Computed values

TiBr adsorbed on an aluminum-terminated γ-TiAl(110) slab was studied in rev-vdW-DF2, where its minimum Ti-Ti bond length between adsorbate and surface equals 2.50 angstrom, its d_min(Ti–Al), adsorbate Ti to surface Al equals 2.76 angstrom, its d_min(Br–Al), adsorbate Br to surface Al equals 2.75 angstrom and its adsorbate Ti–Br bond length equals 2.50 angstrom.